According to hybrid DFT (HSE06), a film with its surfaces parallel to the (100) planes of Al4Cu2Co (about 12 Å thick (on the ordered crystal's own axes), with In for the outermost Al) has an electronic DOS in a window of about ±0.2 eV centered on the Fermi energy of 0.330 states/eV per atom.
At the hybrid DFT (HSE06) level, the Al2VTi (100) surface in I4/mmm (7.7 Å film) shows an electronic DOS in a window of about ±0.2 eV centered on the Fermi energy of 0.536 states/eV per atom.
According to DFT (PBEsol), a film with its surfaces parallel to the (100) planes of RhLaSb2 (about 13 Å thick (on the ordered crystal's own axes)) has an electronic DOS in a window of about ±0.2 eV centered on the Fermi energy of 0.658 states/eV per atom.
At the hybrid DFT (HSE06) level, the Al4PtSi (10-10) surface in R-3m (7.3 Å film) shows an electronic DOS in a window of about ±0.2 eV centered on the Fermi energy of 0.310 states/eV per atom.
According to DFT (PBEsol), the Co3Rh (110) surface in P4/mmm (7.2 Å film) has an electronic DOS in a window of about ±0.2 eV centered on the Fermi energy of 1.300 states/eV per atom, a spin polarization ratio near the Fermi energy of -50.69 % and a highest spin magnetic moment among all atomic sites of 1.847 μB.
At the hybrid DFT (HSE06) level, the Pt2CoZr (100) surface in I4/mmm (7.8 Å film) shows an electronic DOS in a window of about ±0.2 eV centered on the Fermi energy of 0.380 states/eV per atom, a spin polarization ratio near the Fermi energy of -31.22 % and a highest spin magnetic moment among all atomic sites of 2.206 μB.
At the TM level, the Al6Cu (101) surface in I4/mmm (8.4 Å film) shows an electronic DOS in a window of about ±0.2 eV centered on the Fermi energy of 0.403 states/eV per atom.
At the hybrid DFT (HSE06) level, the Cu8Si (110) surface in I4/mmm (16.0 Å film) shows an electronic DOS in a window of about ±0.2 eV centered on the Fermi energy of 0.249 states/eV per atom.